Calculated properties

Calculations on the Sn impurity on the (111) surface of Rh (space group Fm3̄m, cubic) (vicinal (332) face without reconstruction, 12.3 Å terraces separated by close-packed B ledges (triangular microfacets), one ledge-attached Sn adatom per 8.0 Å of ledge) with PBEsol (remark: converged only to about 0.04 eV) yield a work function change relative to the clean surface of 0.00 eV.
Calculations on the Cl adatom on the (111) surface of Ir (space group Fm3̄m, cubic) (unreconstructed stepped (332) surface, 12.5 Å wide terraces, close-packed B steps with triangular microfacets, Cl adsorbed in fcc hollows at the terrace center every 8.1 Å parallel to the step, each bound to 3 terrace Ir) with PBEsol (remark: converged only to about 0.04 eV) yield a work function change relative to the clean surface of -0.23 eV.